Within TASK, the C-site vacancy in the interface region of Al₂O₃ on a 4H-SiC(0001) substrate (in 4H-SiC, 4.0 Å from Si-face Al₂O₃/4H-SiC(0001) interface 1, site coordinated by 4 Si) (remark: one site in one model; the same calculation in HSE06 missed its lab check) is found to have a Fermi level above the 4H-SiC VBM at which charge states +2 and +1 have equal formation energy of 1.26 eV, a Fermi level above the 4H-SiC VBM at which charge states +1 and 0 have equal formation energy of 1.31 eV, a Fermi level above the 4H-SiC VBM at which charge states 0 and -1 have equal formation energy of 2.56 eV and a Fermi level above the 4H-SiC VBM at which charge states -1 and -2 have equal formation energy of 2.41 eV. The Ti-H pair (Ti on Rh's site and interstitial H) in Rh [#225] (108-site cell, d_pair = 1.90 Å, 3 host neighbors in common, CN(H–Rh) = 3) was studied in DFT (r2SCAN), where its change in relaxation volume upon pair formation equals 1.0 Å3, its largest shift in position of any host atom equals 0.10 Å, its QTAIM atomic charge q(Ti) equals 1.54 e, its closest Ti-Rh contact equals 2.60 Å, its displacement of Ti from the ideal lattice site equals 0.11 Å and its QTAIM atomic charge q(H) equals -0.23 e. Within PBE0-D3(BJ)/SMD//B3LYP-D4, Ti–N bond cleavage in TiF₃-NH₂ (a cluster model of an oxidized titanium nitride surface) by HF in aqueous solution (plus 3 explicit H2O, etchant conc. 1 M, route beginning with attachment of the incoming group to the metal) (remark: this method missed its lab check; the change with temperature is unreliable; the metal has fewer neighbors than in many solids, so may react far more easily than its film; the metal may hold too few waters; ωB97M-V's barriers on metals are below measured ones) is found to have a log10 of the pseudo-first-order Eyring rate constant per bond in s⁻¹ at 80 °C and 1 mol/L etchant of 3.8. The band of the rock of CH3 bonded to C (mixed with the wag of CH2 bonded to C and Si; one mode per cell) at the reacting site after the step O-H* + Si(nPr)(OMe)3 → O-Si(nPr)(OMe)2* + MeOH on α-cristobalite SiO₂(101) surface with 4.9 single silanol groups per nm² (lateral cell size 1.6 nm²) was studied in r2SCAN+rVV10 (remark: not checked against measurements; the product may have lower forms), where its IR intensity per cell from the dynamic dipole normal to the surface equals 1.1 km/mol. Within RPBE//r2SCAN+rVV10, the reaction O(g) → O(surface) on rearranged form of bare C54-TiSi2(001), after adsorbing 3.8 O per nm² (1.57 nm² cell) (remark: not checked against measurements; a rebuilt layer, which a real surface needn't reach) is found to have a mean differential reaction energy over the range from zero to this coverage of -6.43 eV. Within harmonic transition-state theory on rev-vdW-DF2, the reaction Ir(CH2CHCHCH2)(Cp)* → Ir(Cp)* + CH2CHCHCH2* on Ir(111) precovered with 7.4 O per nm² (1.61 nm² cell) (remark: this method missed its lab check on clean surfaces' barriers; DFT didn't follow the whole path; may be too fast, as any rise to the separated fragments isn't counted) is found to have a log10 of the rate constant of the forward reaction in s⁻¹ at 200 °C of 3.2, a log10 of the rate constant of the forward reaction in s⁻¹ at 300 °C of 5.0, a log10 of the rate constant of the forward reaction in s⁻¹ at 400 °C of 6.3 and a log₁₀ of the reaction probability per gas-surface collision at 300 °C, without blocking by the layer of -3.4. The etch step (*Si)(*SiF)2SiF + NH3(g) → (*Si)(*SiF)2Si(NH2) + HF(g) (NH3 replacing F) on Si(110), with one F on each top Si atom (1.25 nm² cell) was studied in transition-state theory on RPBE//r2SCAN+rVV10 (remark: r2SCAN+rVV10 missed its lab check on barriers), where its log base 10 of the number of barrier crossings per second per open site from the gas at 25 °C and 1 Torr equals -13.9, its log base 10 of the number of barrier crossings per second per open site from the gas at 250 °C and 1 Torr equals -7.1 and its log base 10 of the number of barrier crossings per second per open site from the gas at 600 °C and 1 Torr equals -3.4. A Hf atom (in Cl5H5HfN3Si2; bonded to 3 N, and to 4 N of the surface) of the adsorbed product of the step Hf-N-H* + Si2Cl6 → Hf-N-Si(SiCl3)Cl2* + HCl (earlier: HfCl4 binds at N-H and loses Cl as HCl, then NH3 replaces the grafted group's Cl with NH2, releasing HCl (three times); SiCl3 = trichlorosilyl) on β-Si3N4(0001) with 6.0 NH2 and 6.0 NH per nm² (coverage 0.67 per nm²) was studied in r2SCAN ΔSCF on r2SCAN+rVV10 geometries (remark: its lab check passed, but had no case like this; its calibration, in a metal, may not carry over; the product may have lower forms; less sure for a transition metal in a compound), where its Hf 4f7/2 binding energy (referenced to the vacuum level of the adsorbate-free surface, calibrated to one measured line) equals 19.45 eV. The step along [010] on the (100) surface of Ni [#225] (not reconstructed, height of one monolayer) was studied in RPBE on rescaled PBEsol geometries (remark: not checked against measurements; not resolved from the numerical error), where its step-step repulsion strength A (energy per length A/w² at step spacing w) equals -12 meV Å. An O atom (bonded to 3 Ga at 1.88 to 2.00 Å; 2.9 Å from the defect's centre; 4.8 Å into the amorphous InGaZnO4 from the other interface) at an O vacancy (charge 0; 6.5 Å into the amorphous InGaZnO4 from the interface) in a stack of amorphous HfO2 on amorphous InGaZnO4 was studied in r2SCAN ΔSCF on HSE06 geometries (remark: atoms' shifts narrowly missed their lab check; one small model of the interface), where its defect-induced shift in the O 1s binding energy of the same atom equals -0.38 eV. An ordered monolayer of the carboxylic acid C7HF5O2 (R-COOH → RCOO* + ½ H2, R = pentafluorophenyl) on bare Ru(0001) (3.97 molecules per nm², 2 per cell) was studied in rev-vdW-DF2 (remark: this kind of calculation missed its lab check; such changes were mostly too negative), where its work function difference (coated minus uncoated) equals -0.02 eV. Al,P-codoped polar orthorhombic Hf₀.₅Zr₀.₅O₂ (Pca2₁) with 6.25% Al and 6.25% P on the cation sites (unstressed, disorder represented by a single Hf₁₄Zr₁₄Al₂P₂O₆₄ quasirandom cell) was studied in DFT (PBEsol) (remark: not checked against measurements; uncertain, as one strain is very soft), where its Hill average of the bulk modulus, KH equals 182 GPa and its G_VRH equals 83 GPa. Within r2SCAN+rVV10, a free-standing (101) film of 8 cation layers cut from polar orthorhombic (Pca21) HfO2 (polar axis c, with 1 × (O replaced by 2 F) on each face per 36 Å² cell) (remark: not checked against measurements; includes the effect of the field from its faces' net charge; the bare film is only metastable; it may have no barrier to the lower form; only metastable) is found to have a ΔE per O → 2 F exchange vs. the bare slab (HF in, H₂O out, negative if favorable) of -3.419 eV. A surface Co atom (bonded to 9 Co, and to W of the adsorbate; 0.1 Å below the adsorbate-free surface's top heavy atom) beside the adsorbed product of the step WCl5 → WCl4* + Cl* on pristine Co(0001) (adsorbate coverage of 1.19 per nm²) was studied in r2SCAN ΔSCF on r2SCAN+rVV10 geometries (remark: its lab check passed, but had no case like this; the program warned about the relaxation's electronic state; its calibration, in a metal, may not carry over; the product may have lower forms; about the mean of a spin-split line), where its Co 2p3/2 core-level binding energy relative to EF (calibrated against one experimental peak) equals 778.67 eV. Within PBEsol on r2SCAN geometries, an extra Co atom in silicon-rich hydrogenated amorphous silicon nitride (SiN:H) with 13% H (charge +3, Fermi level at mid-gap, mean over cells' lowest sites) (remark: not checked against measurements; the glass is a bond-switching model; charge or spin leaves the guest in some cells; an electronic state is unsure; this method may prefer other sites) is found to have an insertion energy relative to bulk Co of 4.80 eV and an E_sol (ref. free Co atom) of -1.02 eV. Within r2SCAN+rVV10, an I atom (in H2ISi; bonded to Si, and to Cu of the surface) of reacted SiH2I2 (split into H2ISi (on Cu and O) and I (on Cu)) on bare Cu2O(111) (coverage 0.81 per nm²) (remark: another termination may be more stable; the surface is metastable, as it has a lower form; includes a rearrangement of the slab; other products may be lower) is found to have a r(I-Si) of 2.58 Å, a d(I–Cu_surf) of 2.47 Å and a vertical offset Δz from the highest non-H atom of the pre-adsorption surface of 1.8 Å. the reaction CO* → C* + O* on Ni-terminated δ-Ni2Si(100) (axes b < a < c) precovered with 5.7 CO per nm² (simulation cell of 1.05 nm² in the surface plane) was studied in harmonic transition-state theory on optB88-vdW//rev-vdW-DF2 (remark: the same calculation in rev-vdW-DF2 missed its lab check on clean surfaces' barriers), where its log10 of the rate constant of the forward reaction in s⁻¹ at 200 °C equals -10.9, its log10 of the rate constant of the forward reaction in s⁻¹ at 300 °C equals -7.0, its log10 of the rate constant of the forward reaction in s⁻¹ at 400 °C equals -4.2, its log10 kb (s⁻¹ per site, unit coverages) at 300 °C equals 7.2 and its log₁₀ of the reaction probability per gas-surface collision at 300 °C, without blocking by the layer equals -10.1. Within HSE06 ΔSCF on r2SCAN+rVV10 geometries, a surface O atom (bonded to 3 Zr, and to Ta of the adsorbate; 0.8 Å below the adsorbate-free surface's top heavy atom) beside the adsorbed product of the step O-H* + TaCl5 → O-TaCl4* + HCl on hydroxylated (-111) face of monoclinic-phase ZrO₂ bearing 4.5 bridging OH groups per square nanometer (adsorbate coverage of 0.75 per nm²) (remark: its lab check passed, but had no case like this; the product may have lower forms) is found to have an O 1s binding energy (referenced to the vacuum level of the adsorbate-free surface, calibrated to one measured line) of 535.05 eV and a XPS chemical shift of O 1s from the substrate component of 0.42 eV. Within LAK ΔSCF on r2SCAN geometries, the metal atom (of those within 4 Å) whose 1s level changes most at an O vacancy (charge +2) in amorphous In-Zn-O with In:Zn = 5:1 (remark: not checked against measurements; a learned potential made the glass; without the cell's charged background, about 0.2 eV higher per unit of positive charge; some sites aren't minima in HSE06; some sites include a lasting rearrangement of the glass) is found to have an In 3d core-level shift (CLS) averaged over 28 In sites and referenced to the mean In binding energy in the defect-free film of 0.31 eV, a minimum In 3d core-level shift (CLS) across 28 In sites, referenced to the mean In binding energy in the defect-free film of -0.17 eV, an In 3d core-level binding energy shift relative to the In average in the defect-free film (maximum over 28 sites where the atom is In) of 0.75 eV, an In 3d BE shift vs. the defect-free film's In mean (average of the 6 sites with 4 O as bonded neighbors) of 0.55 eV, an In 3d BE shift vs. the defect-free film's In mean (average of the 18 sites with 5 O as bonded neighbors) of 0.26 eV and an In 3d BE shift vs. the defect-free film's In mean (average of the 4 sites with 6 O as bonded neighbors) of 0.13 eV. An O atom (neighbours Ga at 1.87 Å (which has 4 O), Ga at 1.91 Å (4 O), Ga at 1.93 Å (4 O); 1.81 Å from the defect) at an O vacancy (charge +2; the missing O was bonded to 2 Ga and 2 Zn; nearest metals Ga at 2.2 Å, Ga at 2.4 Å, Zn at 2.5 Å, Zn at 2.7 Å and Ga at 3.0 Å) in amorphous Ga-Zn oxide (Ga:Zn = 5:1) (1 eV broadening, energy scale calibrated to ZnO's measured peak) was studied in LAK with a full core hole on r2SCAN geometries (remark: not checked against measurements; a learned potential made the glass; includes a lasting rearrangement of the glass), where its O K-edge XANES peak height (absolute cross section, peak 1 of 2) equals 1.54 Mb and its maximum cross-section σ_max of O K-edge absorption peak 2 of 2 equals 0.91 Mb. Within hybrid DFT (HSE06), the Mn_Al defect in B3 AlAs (most stable configuration of each charge state) (remark: not checked against measurements) is found to have a V_rel (q = -1, EF = VBM) of 5.8 Å3, a relaxation volume (charge state -1, electron reservoir at the CBM) of 9.2 Å3, a slope of defect formation energy vs. (001) biaxial tensile strain, charge state -1, Fermi level at VBM of -29 meV/% and a first derivative of the defect formation energy with respect to tensile strain, [110] uniaxial stress, q = -1, Fermi level pinned at the top of the valence band of -14 meV/%. An O atom (bonded to 4 In; 3.14 Å from the defect) at an O vacancy with one H 2.1 Å away (charge -1; as H on metal; the missing O was bonded to 3 In; the metals nearest to the vacant site are In at 1.6 Å, In at 1.8 Å, In at 2.1 Å, In at 3.6 Å and In at 3.8 Å) in amorphous In₂O₃ (a-In₂O₃) was studied in DFT (r2SCAN) (remark: such values missed their lab check; a learned potential made the glass; it may ionize in a larger cell; metals trap two of the electrons, and in HSE06 such forms are almost never as stable as charge +1), where its ¹⁷O quadrupolar coupling constant C_Q equals -3.49 MHz and its electric-field-gradient (EFG) asymmetry η equals 0.46. The Feᵢ defect in ZB AsGa (charge +2, spin 2, about C3v symmetry, nucleus: Ga with 4 As at 2.43 to 2.52 Å and 1 Fe at 3.00 Å, 3.0 Å from the atom with the most spin, mean of 3 alike) was studied in PBEsol on HSE06 geometries, where its spin density integrated over the atom's Voronoi cell equals 0.002 electrons. NaCl-type AlN with 16.7% Be and 16.7% Sn substitution on the cation sublattice (unstressed, disorder represented by a single Al₃₂Be₈Sn₈N₄₈ quasirandom cell) was studied in DFT (PBEsol) (remark: the same calculation in r2SCAN+rVV10 missed its lab check), where its energy above the wurtzite phase equals 350.6 meV per formula unit. perovskite SrHfO₃:(La,K) with 1 La and 1 K on the Sr sublattice, 8 formula units (most stable configuration found, fully relaxed, Pm symmetry, pseudocubic a ≤ b ≤ c, clamped single-domain values at 0 K) was studied in DFT (PBEsol) (remark: not checked against measurements), where its effective k value along b over ±1 MV/cm equals 31.1, its P_ind along b at 1 MV/cm equals 2.67 μC/cm² and its dielectric energy density at an applied field of 1 MV/cm in the b direction equals 1.33 J/cm³. Within TASK, interstitial O near the a-SiO₂/a-InGaZnO₄ interface (model 2) (1.9 Å inside a-SiO₂ from interface 2, coordinated by 1 O (q = +1) or by 1 In and 1 Si (q = -2)) (remark: one site in one model; shallow levels aren't counted; includes a wider rearrangement of the stack; the defect moves or rebonds away from this site) is found to have a most stable defect charge state with the Fermi energy at the amorphous InGaZnO₄ valence-band edge of 1 e and a thermodynamically stable charge state for EF at the a-InGaZnO₄ CBM of -2 e. A free-standing 0.7 nm thick (110) film of Nb [Im-3m] (3 atomic layers, with 6.4 F atoms/nm² adsorbed in an ordered layer on the top face, 300 K, current along [1-1-1]) was studied in RPBE on rescaled r2SCAN geometries (remark: not checked against measurements), where its ballistic conductance per unit width equals 9.28 G₀/nm, its ballistic electrical conductance divided by cross-section area equals 1.02 ×10¹⁵ S/m², its ballistic conductance per unit area relative to bulk equals 0.553, its conductivity ratio σ/σ_bulk assuming equal, constant relaxation times equals 0.405 and its ballistic conductance ratio G/G_clean (same crystallographic direction) equals 0.712. Within DFT (r2SCAN), a Zn atom (bonded to 4 O; 2.97 Å from the defect) at an O vacancy (charge +2; the missing O was bonded to 2 In and 2 Zn; nearest metals In at 2.4 Å, In at 2.7 Å, Zn at 2.7 Å, Zn at 2.7 Å and Zn at 2.7 Å) in amorphous In-Zn-O with In:Zn = 1:1 (remark: not checked against measurements; a learned potential made the glass; without the cell's charged background, about 0.2 eV higher per unit of positive charge; with the core hole its sign may differ) is found to have an initial-state Zn 1s core-level binding energy shift relative to the Zn average in the defect-free film of -0.15 eV and a Zn 1s binding energy shift in the initial-state approximation, relative to the same atom without the defect of 0.27 eV. Within DFT (PBEsol), the band of the Al-C stretch of CH3 bonded to Al (mixed with the motion of the slab's own bonds; one mode per cell) at the reacting site after the step AlMe2* → AlMe* + Me* (earlier: AlMe3 monomer dissociates at its bond to Me) on bare amorphous InGaZnO₄ (lateral cell size 1.2 nm²) (remark: not checked against measurements; one small patch, and a learned potential made the glass; the product may have lower forms) is found to have an IR intensity per cell from the dynamic dipole normal to the surface of 0.8 km/mol. Within hybrid DFT (HSE06), an O vacancy with added N near the interface of monoclinic HfO2(001) on amorphous SiO2 (0.5 Å into the monoclinic HfO2 from interface 2) (remark: one site in one model; this method missed its lab check) is found to have a thermodynamic transition level ε(0/-1) referenced to the valence band maximum of monoclinic HfO₂ of 2.14 eV. an O vacancy holding one H in amorphous In-W oxide (In:W = 14:1) was studied in DD-PBE0 (remark: a learned potential made the glass; not checked against measurements; only 6 of 12 sites gave a value; in r2SCAN it would probably ionise first at most sites), where its SD over sites of the lowest one-hop barrier from H on a metal to a hydroxyl, charge state +1 equals 0.15 eV. the reaction Sc(N(CH3)2)2* → Sc(N(CH3)2)* + N(CH3)2* on Sc/Si-terminated ScSi(010) (axes c < a < b) was studied in RPBE//rev-vdW-DF2 (remark: this method puts whole depositions too far uphill), where its ΔrE for separately adsorbed species equals 0.73 eV.